DFT results

We ran r2SCAN with half a core hole on a hydroxyl's O at interstitial H (charge +1) in a-InZnO (In:Zn = 1:1) (remark: such values missed their lab check; a learned potential made the glass; some sites aren't minima in HSE06; some sites include a lasting rearrangement of the glass) and found that its shift of the centroid of the O K-edge absorption (relative to the same atom without the defect, mean over the 6 sites where it's bonded to 1 In and 2 Zn) is 1.45 eV and its shift of the centroid of the O K-edge absorption (relative to the same atom without the defect, mean over the 4 sites where it's bonded to 3 Zn) is 1.37 eV.